DFT results

F-covered bixbyite In2O3(111) with 3.4 F atoms per nm², reaction In* + F* + SiCl4(g) → InCl* + SiFCl3(g) at a top In atom (originally bonded to 3 O and 3 F), in-plane supercell area: 1.78 nm2 | rev-vdW-DF2//r2SCAN+rVV10 (remark: not checked against measurements) | ΔE_rxn for the ligand-uptake step: -0.85 eV
Al2O3 film on the Al0.25Ga0.75N(0001) substrate, O atom (bonded to 4 Al at 1.78 to 2.07 Å; 4.9 Å into the amorphous Al2O3 from the interface at the Ga face (0001) of Al0.25Ga0.75N) in a stack | HSE06 (remark: one small model of the interface; the glass has partly ordered) | ground-state intrinsic atomic orbital (IAO) charge on the oxygen atom: -0.87 e
Y adsorbed on free-standing single-layer h-BN | rev-vdW-DF2 (remark: not checked against measurements) | binding energy of the free neutral atom to the sheet (positive if bound): 0.54 eV
NEtMe2 adsorbed on hydroxylated α-Al2O3(0001), with 15.3 bridging OH per nm², associative (non-dissociative) adsorption at 0.73 nm⁻² | HSE06-D3//r2SCAN+rVV10 (remark: not checked against measurements) | E_ad (negative values indicate attraction to the surface): -0.75 eV
AlN(0001), with three F for every four top Al atoms, surface Al atom (bonded to 3 N and F; 1.8 Å below the adsorbate-free surface's top heavy atom) beside intact adsorbed HfCl4, coverage 1.00 per nm² | PBEsol ΔSCF on r2SCAN+rVV10 geometries (remark: its lab check passed, but had no case like this; the slab has an unscreened polarization field; the slab's own field lowers the top's lines by roughly 0.55 eV against the substrate's; a bond of the surface opens) | Al 2p3/2 core-level shift with respect to the substrate line: 0.78 eV
a free-standing (001) film of 2 cation layers cut from polar orthorhombic (Pca21) Hf0.5Zr0.5O2, polar axis c, Hf and Zr in alternate planes, with 1 × (OH⁻ added on the positive face and H⁺ added on the negative face) per 26 Å² cell | r2SCAN+rVV10 (remark: the same calculation in HSE06 missed its lab check; it may have no barrier to the lower form; sensitive to the arrangement of H; only metastable; the k-mesh can miss a band edge) | depth of the bulk valence band maximum below the vacuum level of the positive polar face: 6.99 eV | bulk-referenced IP on the negative side of the polarization: 6.60 eV
baddeleyite-type hafnium(IV) oxide, Si-N pair (SiHf–NO), charge -1, on the O site with 4 Hf at 2.14 to 2.25 Å, atom: Hf with 6 O at 2.07 to 2.27 Å and 1 N at 2.30 Å, 2.3 Å from the defect | PBEsol ΔSCF on r2SCAN geometries (remark: such values missed their lab check, which had only other elements; the frozen core may make Hf's shifts 10 to 20% too large) | Hf 4f BE shift vs. pristine crystal: -0.39 eV
am-InGaZnO4, O atom (bonded to 3 Ga; 2.71 Å from the defect) at an O vacancy holding one H (charge +1; as H on metal; the missing O was bonded to 1 In, 2 Ga and 1 Zn; nearest metals Zn at 2.0 Å, Ga at 2.2 Å, In at 2.3 Å, Zn at 3.3 Å and Ga at 3.4 Å) | r2SCAN (remark: not checked against measurements; a learned potential made the glass; includes a lasting rearrangement of the glass; without the cell's charged background, about 0.2 eV higher per unit of positive charge; with the core hole its sign may differ) | O 1s binding energy shift in the initial-state approximation, relative to the O mean in the pristine film: 1.10 eV | initial-state O 1s core-level shift (CLS) from the same atom's binding energy in the pristine structure: 0.37 eV
an isolated pair of neutral Cr and Pd atoms, lowest electronic state found, spin-unrestricted | scalar-relativistic r2SCAN (remark: spin-contaminated, so the true ground state's may differ) | N↑ − N↓ at 1.1 Å separation: 2 | N↑ − N↓ at 2 Å separation: 4 | N↑ − N↓ at 2.2 Å separation: 4
RuTiSi in Pnma, #62, DFT-r2SCAN optimised structure, b_0 < a_0 < c_0 | r2SCAN+SOC + Boltzmann transport with a constant relaxation time (remark: the same calculation in r2SCAN missed its lab check on Hall coefficients for a constant mean free path; the mean Hall coefficient's sign depends on the scattering that is assumed) | low-field Hall coefficient R_0 for H ∥ a at T = 295 K: 20.1 ×10⁻¹⁰ m³/C | ordinary R_H at 295 K (H ∥ b, low-field limit, negative if electron-like): -9.85 ×10⁻¹⁰ m³/C | ordinary weak-field Hall coefficient at 295 K with the field along the c axis (negative for electron-like carriers): -3.05 ×10⁻¹⁰ m³/C | direction-averaged ordinary low-field Hall coefficient R_H at 295 K (negative for electrons): 2.40 ×10⁻¹⁰ m³/C
gas-phase reaction Mo(CO)5(SMe2) → Mo(CO)5 + Me2S | PBE0-D3(BJ) (remark: this method missed its lab check) | bond dissociation enthalpy at 298 K: 138.3 kJ mol⁻¹ | entropy of reaction, ΔS_rxn (T = 298 K, P = 1 bar): 163 J/(mol K)
the reaction SiClF3* → SiF3* + Cl* on Si-terminated Mo3Si(110) | harmonic transition-state theory on rev-vdW-DF2 (remark: this method missed its lab check on barriers) | 200 °C forward rate constant, log10(k/s⁻¹): 8.4 | 300 °C forward rate constant, log10(k/s⁻¹): 9.0 | 400 °C forward rate constant, log10(k/s⁻¹): 9.4 | log10 of the reverse rate coefficient in s⁻¹ per surface site at 300 °C, for unit coverages of the reacting species: 2.6 | log10 of the reactive sticking coefficient at 300 °C: -4.6
reduced-density amorphous SiO2, one Ne atom, single-cell bottleneck, center-to-nearest-atom distance 2.95 Å in the pristine glass, closest approach 2.96 Å between Ne and O, evaluated at the transition state | r2SCAN+rVV10 (remark: the glass is a bond-switching model; the top is approximate, as no saddle converged) | net Bader charge of the neon atom: -0.01 e | maximum host-atom displacement: 0.01 Å | glass strain energy: 0.00 eV
reaction AlH(EtCp)* → AlH* + (EtCp)* on Al/Ir-terminated IrAl(110) | r2SCAN+rVV10//rev-vdW-DF2 (remark: the same calculation in rev-vdW-DF2 missed its lab check) | activation barrier relative to the adsorbed reactant: 0.50 eV
molybdenum (Mo) in Im-3m, #229, S at an interstitial site (S_i) | PBEsol + defect scattering theory | residual resistivity per atomic percent in the dilute limit: 10.6 μΩ cm per at.%
loss of Br⁻ from NiOBr on gas-phase electron attachment to leave neutral NiO | r2SCAN-D4//ωB97X-D3(BJ) (remark: not checked against measurements) | E_th (thermochemical, 0 K): -0.11 eV